Computed values

With PBEsol, we obtain for Bi₂Te₃O₁₀ (space group C2/c, #15) ((001) in-plane biaxial strain of -1.5%) a hole eff. mass (directional harmonic avg.) of 1.443 m_e, an E_strain of 1.887 meV per atom and a direction-averaged in-plane stress σ_ip (positive for tension) of -1.028 GPa. With SCAN, we obtain for HgTi2C (space group R-3m) a N(E) within ~0.2 eV of E_F of 0.450 states/eV per atom and an average electron speed at the Fermi level of 3.810 10⁵ m/s. Calculations on LaPdPb (space group P6̄m2, #187) with PBEsol yield an enthalpy of formation of -0.7 eV per atom. With PBEsol, we obtain for Rb₂UBr₆ (space group Fm3̄m, #225) (under biaxial strain of +4.5% in the (001) plane, other dimensions fixed) (remark: doubtful) a N(E) within ~0.2 eV of E_F of 1.107 states/eV per atom and a spin polarization near the Fermi level of 100 %.